Calculated properties

When a surface Ti atom (bonded to 5 O, and to N of the adsorbate; 1.5 Å below the adsorbate-free surface's top heavy atom) beside the adsorbed product of the step O-H* + O-Ti(NMe2)3* → (O)2Ti(NMe2)2* + HNMe2 (earlier: Ti(NMe2)4 binds at O-H and loses NMe2 as HNMe2) on (001)-oriented anatase TiO2 after surface hydroxylation (4.7 × 10¹⁴ terminal OH groups/cm²) (adsorption density 0.78 nm⁻²) is calculated with r²SCAN on r²SCAN+rVV10 geometries (remark: the real surface's full reconstruction is left out; the product may have lower forms; less sure, as electrons probably drifted into a level that the hole pulls down), the Ti Bader charge (core-hole state, incl. hole charge) is 2.06 e.

We ran r²SCAN on r²SCAN+rVV10 geometries on a surface Ti atom (bonded to 5 N, and to Cl of the adsorbate; 0.1 Å below the adsorbate-free surface's top heavy atom; one of 3 alike) beside reacted SiHCl3 (split into Cl2HSi (on Ti) and Cl (on Ti)) on bare TiN(100) (coverage 0.86 per nm²) (remark: other products may be lower) and found that its Bader effective charge of titanium in the ground state is 1.87 e, its Ti Bader charge (core-hole state, incl. hole charge) is 1.49 e and its spread of initial-state Ti 2p3/2 binding-energy shifts over like sites (maximum minus minimum) is 0.32 eV.